First-principles data

| compound | symmetry | case | theory | remark | defect formation energy [eV] |
|---|---|---|---|---|---|
| Sb$_3$AsTe$_3$ | C2/m | neutral Sb on the As site, 42-atom cell, from the pure elements | rev-vdW-DF2 | doubtful: it includes the strain energy of another functional's geometry | 0.01 |
| Co$_{12}$Hf$_2$P$_7$ | P$\bar{6}$ | neutral Co vacancy defect (site 1 of 4), 42-atom cell, from the pure elements | r2SCAN | - | 1.25 |
| Al$_5$GaN$_3$As$_3$ | P1 | neutral Al vacancy defect (next to 5 As), 24-atom cell, from the pure elements | HSE06 | doubtful: it includes the strain energy of another functional's geometry | 0.47 |
| Al$_7$NiTi$_4$ | Immm | neutral B in an interstitial position, 36-atom cell, from the pure elements | HSE06 | doubtful: it includes the strain energy of another functional's geometry | 0.49 |